DFT results

Task: estimate the optB88-vdW on rev-vdW-DF2 geometries result for an ordered monolayer of the thiol C6HF5S (R-SH → RS* + ½ H2, R = pentafluorophenyl) on adsorbate-free Ag(111) surface (remark: not checked against measurements; without the metal adatoms that real thiolates bind; a small difference, which magnifies errors).
Answer: grafting energy per additional molecule between grafting densities of 2.78 and 3.47 nm⁻² (negative = favourable) -1.3 eV and grafting energy per additional molecule between grafting densities of 3.47 and 3.97 nm⁻² (negative = favourable) -0.6 eV

Task: estimate the r2SCAN+rVV10 on rev-vdW-DF2 geometries result for an ordered monolayer of the phosphonic acid C18H39O3P (R-PO(OH)2 → RPO3* + H2, R = octadecyl) on bare Al(111) (remark: not checked against measurements; a thicker slab binds a little more weakly; a small difference, which magnifies errors).
Answer: grafting energy per additional molecule between grafting densities of 3.63 and 4.15 nm⁻² (negative = favourable) -5.3 eV

Q: What does rev-vdW-DF2 give for an ordered monolayer of the amine C8H19N (R-NH2 → RNH2*, R = octyl) on clean (100) facet of MgO (remark: not checked against measurements; a small difference, which magnifies errors)?
A: The grafting energy per additional molecule between grafting densities of 3.25 and 3.79 nm⁻² (negative = favourable) is -1.2 eV and the grafting energy per additional molecule between grafting densities of 3.79 and 4.55 nm⁻² (negative = favourable) is -1.4 eV.

Task: estimate the BEEF-vdW on rev-vdW-DF2 geometries result for an ordered monolayer of the phosphonic acid C11H26NO3P (R-PO(OH)2 → RPO3H* + H*, R = 11-aminoundecyl, H* on a surface anion) on bare (001)-oriented monoclinic WO$_{3}$ surface (remark: not checked against measurements; a small difference, which magnifies errors; at one density or more, protons moved, so the layer isn't quite the equation's product).
Answer: grafting energy per additional molecule between grafting densities of 1.84 and 3.69 nm⁻² (negative = favourable) -1.8 eV

Q: What does r2SCAN+rVV10 on rev-vdW-DF2 geometries give for an ordered monolayer of the aminosilane C8H21NSi (O-H* + R-SiMe2(NMe2) → O-SiMe2R* + HNMe2, R = butyl) on fully OH-capped 4H-SiC(0001) surface, one OH per topmost Si (remark: not checked against measurements; on the hexagonally stacked one of this polytype's two terraces; a small difference, which magnifies errors; at one density or more, the reference surface relaxed to a lower form)?
A: The grafting energy per additional molecule between grafting densities of 2.44 and 3.05 nm⁻² (negative = favourable) is -0.4 eV.

Task: estimate the BEEF-vdW on rev-vdW-DF2 geometries result for an ordered monolayer of the alkyne C20H38 (R-C≡CH → RCC* + ½ H2, R = octadecyl) on adsorbate-free Ir(111) surface (remark: not checked against measurements; a thicker slab probably binds a little more strongly; a small difference, which magnifies errors).
Answer: grafting energy per additional molecule between grafting densities of 3.93 and 4.49 nm⁻² (negative = favourable) -1.3 eV and grafting energy per additional molecule between grafting densities of 4.49 and 5.24 nm⁻² (negative = favourable) -2.8 eV

Q: What does BEEF-vdW on rev-vdW-DF2 geometries give for an ordered monolayer of the alcohol C4H10O (R-OH → RO* + H*, R = butyl, H* on a surface anion) on clean (111) facet of Cu$_{2}$O (remark: not checked against measurements; a non-stoichiometric surface may be more stable; a small difference, which magnifies errors; at one density or more, not every molecule is bonded to the surface; at one density or more, protons moved, so the layer isn't quite the equation's product; at one density or more, includes a rearrangement of the surface)?
A: The grafting energy per additional molecule between grafting densities of 3.23 and 4.84 nm⁻² (negative = favourable) is -0.7 eV.

Q: What does optB88-vdW on rev-vdW-DF2 geometries give for an ordered monolayer of the alcohol C10H5F17O (R-OH → RO* + ½ H2, R = 1H,1H,2H,2H-perfluorodecyl) on adsorbate-free Cu(100) surface (remark: not checked against measurements; a small difference, which magnifies errors)?
A: The grafting energy per additional molecule between grafting densities of 2.25 and 2.63 nm⁻² (negative = favourable) is -1.7 eV and the grafting energy per additional molecule between grafting densities of 2.63 and 3.16 nm⁻² (negative = favourable) is -1.5 eV.

Task: estimate the optB88-vdW on rev-vdW-DF2 geometries result for an ordered monolayer of the phosphonic acid C10H6F17O3P (R-PO(OH)2 → RPO3H* + H*, R = 1H,1H,2H,2H-perfluorodecyl, H* on a surface anion) on clean β-Ga$_{2}$O$_{3}$(010) slab (remark: not checked against measurements; the uncoated surface has a lower, rebuilt form; a small difference, which magnifies errors; at one density or more, protons moved, so the layer isn't quite the equation's product; at one density or more, includes a rearrangement of the surface).
Answer: grafting energy per additional molecule between grafting densities of 1.46 and 2.91 nm⁻² (negative = favourable) -4.5 eV

Task: estimate the r2SCAN+rVV10 on rev-vdW-DF2 geometries result for an ordered monolayer of the sulfonic acid C6H6O3S (R-SO3H → RSO3* + H*, R = phenyl, H* on a surface anion) on bare RuO2(110) (remark: not checked against measurements; r2SCAN+rVV10's magnetism here may be an artefact; a small difference, which magnifies errors; at one density or more, without spin, though the layer may be magnetic).
Answer: grafting energy per additional molecule between grafting densities of 2.55 and 3.40 nm⁻² (negative = favourable) -1.5 eV

Task: estimate the r2SCAN+rVV10 on rev-vdW-DF2 geometries result for an ordered monolayer of the phosphonic acid C10H6F17O3P (R-PO(OH)2 → RPO3H* + ½ H2, R = 1H,1H,2H,2H-perfluorodecyl) on adsorbate-free Ru(0001) surface (remark: not checked against measurements; a small difference, which magnifies errors).
Answer: grafting energy per additional molecule between grafting densities of 2.27 and 2.65 nm⁻² (negative = favourable) -4.2 eV and grafting energy per additional molecule between grafting densities of 2.65 and 3.17 nm⁻² (negative = favourable) -4.2 eV

Q: What does BEEF-vdW on rev-vdW-DF2 geometries give for an ordered monolayer of the thiol C18H38S (R-SH → RS* + ½ H2, R = octadecyl) on bare RuAl(110) (remark: not checked against measurements; r2SCAN+rVV10's magnetism here may be an artefact; a small difference, which magnifies errors)?
A: The grafting energy per additional molecule between grafting densities of 3.19 and 3.99 nm⁻² (negative = favourable) is -3.0 eV and the grafting energy per additional molecule between grafting densities of 3.99 and 5.32 nm⁻² (negative = favourable) is -1.3 eV.

Q: What does r2SCAN+rVV10 on rev-vdW-DF2 geometries give for an ordered monolayer of the phosphonic acid C6H7O3P (R-PO(OH)2 → RPO3* + H2, R = phenyl) on bare Rh(111) (remark: not checked against measurements; a small difference, which magnifies errors)?
A: The grafting energy per additional molecule between grafting densities of 3.22 and 4.02 nm⁻² (negative = favourable) is -1.7 eV and the grafting energy per additional molecule between grafting densities of 4.02 and 4.60 nm⁻² (negative = favourable) is -1.0 eV.

Task: estimate the optB88-vdW on rev-vdW-DF2 geometries result for an ordered monolayer of the sulfonic acid C18H38O3S (R-SO3H → RSO3* + ½ H2, R = octadecyl) on adsorbate-free Ta(110) surface (remark: not checked against measurements; a small difference, which magnifies errors).
Answer: grafting energy per additional molecule between grafting densities of 3.72 and 4.35 nm⁻² (negative = favourable) -4.2 eV and grafting energy per additional molecule between grafting densities of 4.35 and 5.21 nm⁻² (negative = favourable) -4.6 eV

Task: estimate the r2SCAN+rVV10 on rev-vdW-DF2 geometries result for an ordered monolayer of the thiol C12H23F3S (R-SH → RS* + H*, R = 12,12,12-trifluorododecyl, H* on a surface anion) on bare rutile TiO2(110) (remark: not checked against measurements; sensitive to the slab's thickness; a small difference, which magnifies errors; at one density or more, not every molecule is bonded to the surface; at one density or more, protons moved, so the layer isn't quite the equation's product).
Answer: grafting energy per additional molecule between grafting densities of 3.49 and 3.92 nm⁻² (negative = favourable) -0.5 eV

Q: What does optB88-vdW on rev-vdW-DF2 geometries give for an ordered monolayer of the sulfonic acid C12H26O3S (R-SO3H → RSO3* + H*, R = dodecyl, H* on a surface anion) on bare tetragonal SrTiO3(001), TiO2-ended (remark: not checked against measurements; a small difference, which magnifies errors)?
A: The grafting energy per additional molecule between grafting densities of 2.20 and 3.30 nm⁻² (negative = favourable) is -4.6 eV and the grafting energy per additional molecule between grafting densities of 3.30 and 4.95 nm⁻² (negative = favourable) is -2.2 eV.

Task: estimate the r2SCAN+rVV10 on rev-vdW-DF2 geometries result for an ordered monolayer of the phosphonic acid C18H39O3P (R-PO(OH)2 → RPO3H* + ½ H2, R = octadecyl) on adsorbate-free W(110) surface (remark: not checked against measurements; a small difference, which magnifies errors).
Answer: grafting energy per additional molecule between grafting densities of 3.54 and 4.04 nm⁻² (negative = favourable) -5.2 eV and grafting energy per additional molecule between grafting densities of 4.04 and 4.72 nm⁻² (negative = favourable) -5.5 eV

Task: estimate the rev-vdW-DF2 result for an ordered monolayer of the amine C8H19N (R-NH2 → RNH2*, R = octyl) on pristine (1$\bar{1}$02) face of the α polymorph of Al$_{2}$O$_{3}$ (remark: not checked against measurements; a small difference, which magnifies errors).
Answer: grafting energy per additional molecule between grafting densities of 2.74 and 4.11 nm⁻² (negative = favourable) -2.4 eV

Task: estimate the optB88-vdW on rev-vdW-DF2 geometries result for an ordered monolayer of the amine C6H7N (R-NH2 → RNH2*, R = phenyl) on adsorbate-free Ni(111) surface (remark: not checked against measurements; a small difference, which magnifies errors).
Answer: grafting energy per additional molecule between grafting densities of 3.21 and 3.85 nm⁻² (negative = favourable) -1.0 eV and grafting energy per additional molecule between grafting densities of 3.85 and 4.81 nm⁻² (negative = favourable) -0.1 eV

Q: What does rev-vdW-DF2 give for an ordered monolayer of the aminosilane C16H37NSi (O-H* + R-SiMe2(NMe2) → O-SiMe2R* + HNMe2, R = dodecyl) on Si(111), with one OH on each top Si atom (remark: not checked against measurements; a small difference, which magnifies errors; at one density or more, includes a rearrangement of the surface)?
A: The grafting energy per additional molecule between grafting densities of 2.61 and 3.13 nm⁻² (negative = favourable) is 0.2 eV.

Task: estimate the rev-vdW-DF2 result for an ordered monolayer of the thiol C6H6S (R-SH → RS* + ½ H2, R = phenyl) on bare ZrN(100) (remark: not checked against measurements; a small difference, which magnifies errors).
Answer: grafting energy per additional molecule between grafting densities of 3.18 and 3.82 nm⁻² (negative = favourable) -1.4 eV and grafting energy per additional molecule between grafting densities of 3.82 and 4.77 nm⁻² (negative = favourable) -1.3 eV